Crystal; Case; Theory; Remark; Result
V_O + 2 H near the a-HfO2/a-SiO2 interface; 1.5 Å into the amorphous SiO2 from interface 1; HISS; "one site in one model; the passivant doesn't stay bonded at the defect; includes a wider rearrangement of the stack; an unsure charge correction; its depth differs with its charge; not checked against measurements"; total detachment energy of 2 H to free atoms, Fermi level at the valence band edge of amorphous HfO2 11.25 eV
V_N–2H complex near the Al2SiO5/GaN(0001) interface; 1.5 Å into the GaN from interface 1, the Ga face, (0001), of GaN against Al2SiO5; HISS; "one site in one model; its depth differs with its charge; not checked against measurements"; "Eb relative to 2 free H atoms (positive if bound), at fixed charge q = 0 4.76 eV; Eb relative to 2 free H atoms (positive if bound), at fixed charge q = -1 4.53 eV; Eb(2 H), free-atom reference, positive if bound, EF at EC(GaN) 4.53 eV"
V_O + 2H defect close to the interface of SiO2 on the polar faces of GaN; 0.7 Å into the amorphous SiO2 from interface 1, the Ga face, (0001), of GaN against SiO2; HSE; "one site in one model; the passivant doesn't stay bonded at the defect; not checked against measurements"; binding energy vs. 2 free H atoms (bound if > 0), Fermi energy at the valence-band maximum of GaN 7.13 eV
V_O + 2H defect close to the β-Ga2O3(-201)/amorphous SiO2 interface; 1.0 Å into the β-Ga2O3 from interface 1; HISS; "one site in one model; the passivant doesn't stay bonded at the defect; includes a wider rearrangement of the stack; not checked against measurements"; "binding energy (positive if bound) relative to 2 free H atoms (Fermi level at the VBM of β-Ga2O3) 11.09 eV; binding energy (positive if bound) relative to 2 free H atoms (Fermi level at mid-gap of β-Ga2O3) 5.74 eV"
an O vacancy with added 2 H near the interface of GeO2 on Ge(001); 0.4 Å into the amorphous GeO2 from interface 1; HISS; "one site in one model; not checked against measurements"; "Eb relative to 2 free H atoms (positive if bound), at fixed charge q = +2 5.84 eV; Eb relative to 2 free H atoms (positive if bound), at fixed charge q = +1 5.05 eV; Eb relative to 2 free H atoms (positive if bound), at fixed charge q = 0 5.30 eV; dissociation energy into 2 free H atoms, Fermi level at the VBM of Ge 5.56 eV; binding energy w.r.t. 2 gas-phase H atoms (positive when bound), mid-gap Fermi level of Ge 5.30 eV; E_bind (positive = bound) referenced to 2 H atoms in vacuum, EF = EC of Ge 5.30 eV"
Si vacancy with added 2 H near the interface of nitrided SiO2 on 4H-SiC(11-20); 2.2 Å into the 4H-SiC from interface 1; HISS; "one site in one model; the defect moves or rebonds away from this site; includes a wider rearrangement of the stack; a broken-symmetry spin state; not checked against measurements"; "Eb relative to 2 free H atoms (positive if bound), at fixed charge q = 0 8.11 eV; binding energy (positive if bound) relative to 2 free H atoms (Fermi level at mid-gap of 4H-SiC) 8.04 eV"
V_O + 2 H near the a-La2O3/a-SiO2 interface; 6.0 Å into the amorphous SiO2 from interface 1; r²SCAN; "one site in one model; the passivant doesn't stay bonded at the defect; includes a wider rearrangement of the stack; an unsure charge correction; not checked against measurements"; total detachment energy of 2 H to free atoms, Fermi level at the valence band edge of amorphous La2O3 6.36 eV